First-principles data

* a-InGaZnO4 obtained at a quenching rate of 3 K ps⁻¹, Ga atom (bonded to 5 O; 2.63 Å from the defect) at interstitial H (charge -1; as a hydroxyl; nearest metals Ga at 2.4 Å, Ga at 2.5 Å, Zn at 2.5 Å, Ga at 2.6 Å and In at 2.7 Å): r²SCAN (remark: not checked against measurements; a learned potential made the glass; metals trap two of the electrons, and in HSE06 such forms are almost never as stable as charge +1; includes a lasting rearrangement of the glass; without the cell's charged background, about 0.2 eV higher per unit of positive charge; with the core hole its sign may differ) initial-state contribution to the Ga 1s binding energy shift from the average over Ga atoms in the defect-free film 0.04 eV, initial-state gallium 1s core-electron binding energy minus that of the same atom without the defect -0.19 eV
* near-interface O dangling bond back-bonded to two Hf for amorphous HfO2 on monolayer MoS2, 1.2 Å into the amorphous HfO2 from interface 1: r²SCAN+rVV10 (remark: one site in one model; shallow levels aren't counted) thermodynamically stable charge state for a Fermi energy at the VBM of single-layer MoS2 0.00 e, stable charge state with the Fermi level at the conduction band minimum of monolayer MoS2 -1 e
* 5-coordinated surface site of GaF3 (01-12), top Ga atom (originally bonded to 5 F) carrying 3 Cl (the surface has 3 F fewer), 2.01 nm² cell: r²SCAN+rVV10 (remark: a state may be metastable) net Bader charge on the Ga atom 1.88 e, total Bader charge on the ligands -1.62 e, Ga atom outward displacement 2.45 Å, shortest surface bond of the Ga atom 1.86 Å, no. of Ga-surface bonds left 2
* α-cristobalite SiO2(101) surface with 4.9 single silanol groups per nm², Hf atom (in Cl3H2HfO2Y; bonded to O and 3 Cl) of the adsorbed product of the step Y-O-H* + HfCl4 → Y-O-HfCl3* + HCl (earlier: YCp3 binds at O-H and loses Cp as CpH, then H2O replaces the grafted group's Cp with OH, releasing CpH (twice)), coverage 0.61 per nm²: r²SCAN on r²SCAN+rVV10 geometries (remark: one OH had gained or lost an atom beforehand, which the equation doesn't show; the product may have lower forms) Bader atomic charge q(Hf) in the electronic ground state 2.35 e, q_Bader(Hf) with the core hole (hole charge included) 2.40 e, Bader electrons gained by the adsorbate upon core-hole creation (overestimates the charge transfer) 0.11